G0W0 from r2SCAN + r2SCAN+rVV10 relaxation energies run on molybdenite (MoS2) (P63/mmc), nickel substitutional on molybdenum (remark: less sure for a partly filled d or f shell; a charge may not be stable; a doubtful quasiparticle; not converged with the cell's size; not checked against measurements) finished: (0/+) thermodynamic transition level above the valence band edge = -0.02 eV
transition-state theory on ωB97M-V//r2SCAN+rVV10 run on amorphous TiO2 film surface with an areal OH density of 4.1/nm², MoO2Cl2 adsorbed on a full inhibitor layer of (dimethylamino)trimethylsilane (bound by SiMe3(NMe2) + H* → SiC3H9* + C2H7N; 3.4 per nm²), less one molecule per cell,, 1.46 nm² cell (remark: not checked against measurements; one patch of a glass that a learned potential made; with estimated vibrations) finished: Arrhenius activation energy of molecular desorption at 400 °C = 0.90 eV, log10(k_des/s⁻¹) for molecular desorption at 250 °C = 10.0, log10(k_des/s⁻¹) for molecular desorption at 400 °C = 11.9, log10(k_des/s⁻¹) for molecular desorption at 550 °C = 13.1
r2SCAN run on L12 Al3Li(111) with a flat, clean surface, primitive surface cell (remark: not checked against measurements) finished: interband reflection fraction for electrons = 0.35
ωB97M-V//r2SCAN+rVV10 run on amorphous SiO2 film surface with an areal OH density of 4.1/nm², HfI4 adsorbed on a full inhibitor layer of butylphosphonic acid (bound by BuPO3H2 + OH* → PC4H10O3* + H2O; 3.4 per nm²), 1.45 nm² cell (remark: not checked against measurements; one patch of a glass that a learned potential made; the slab has a lower form) finished: molecular adsorption energy, E(surface + molecule) − E(surface) − E(molecule) = -2.13 eV
PBE0-D3(BJ)//ωB97X-D3(BJ) run on the gas-phase dissociative electron attachment e⁻ + TiOCl → TiO + Cl⁻ (remark: not checked against measurements) finished: thermodynamic energy threshold E_thr at 0 K = 1.00 eV
PBEsol + Landauer transport run on O-decorated Σ13 [001](320) symmetrical tilt boundary in fcc copper, interstitial, 4.34 solute atoms per nm² (remark: the same calculation in r2SCAN missed its lab check on pure metals' clean boundaries; the solute changed the boundary's structure; may not be converged) finished: ΔRA relative to the clean boundary = 0.598 fΩ m², areal resistance = 0.714 fΩ m², average electron reflection coefficient = 45.4 %, Landauer conductance per unit area = 0.6369 ×10¹⁵ S/m²
r2SCAN ΔSCF on r2SCAN+rVV10 geometries run on gaseous 1,1-dimethylhydrazine (Me2NNH2), C atom (bonded to 3 H and N; one of 2 alike), isolated molecule finished: C 1s ionization potential (IP, relative to vacuum, aligned to one experimental line) = 291.26 eV, XPS chemical shift of C 1s vs. C bonded to 4 H in CH4(g) = 0.42 eV, ΔBE_initial(C 1s) vs. C bonded to 4 H in CH4(g) = 0.91 eV, core-hole screening part of the C 1s CLS relative to C coordinated to 4 H in an isolated CH4 molecule = -0.49 eV
HSE06 run on an O vacancy near the interface of nitrided SiO2 on the polar faces of 4H-SiC, 2.0 Å into the amorphous SiO2 from interface 1, the Si face, (0001), of 4H-SiC against nitrided SiO2, at a site bonded to 2 Si (remark: one site in one model; this method missed its lab check) finished: isotropic Si-29 hyperfine coupling constant of the atom with the largest spin density, charge state +1 = -1077.8 MHz
ωB97M-V//ωB97X-D3(BJ) run on the gas-phase dissociative ionization e⁻ + GeF → Ge + F⁺ + 2 e⁻ (remark: not checked against measurements; an atom's spin-orbit lowering may be too small) finished: thermodynamic energy threshold E_thr at 0 K = 22.71 eV
r2SCAN run on single interstitial Sb atom in a-SiO2, charge 0, mean over cells' lowest sites (remark: a learned potential made the glass) finished: Bader charge of Sb = 0.42 e, total spin magnetic moment = 2 μB
DD-PBE0 on HSE06 geometries run on zinc-blende SiGe (F-43m), P on Ge's site next to a vacancy of Si, an ordered alloy, charge -1, spin 1, about C3v symmetry, nucleus: Ge with 3 Si at 2.41 to 2.43 Å, with the most spin, mean of 3 alike (remark: the ground state is unsure) finished: spin-up minus spin-down electron count in the atom's Voronoi cell = 0.273 electrons
PBEsol ΔSCF on r2SCAN geometries run on W(110)/amorphous SiO2/W(110) with an excess of 1.8 O atoms nm⁻², O atom (bonded to 2 Si at 1.64 to 1.72 Å and 1 W at 2.46 Å; 2.5 Å into the amorphous SiO2 from the electrode's outer plane) in a stack (remark: atoms' shifts narrowly missed their lab check; one small model of the interface; the stack has a lower, rebuilt form; the oxide's binding energies are probably too high) finished: O 1s core-level binding energy referenced to E_F and calibrated against one experimental peak = 532.03 eV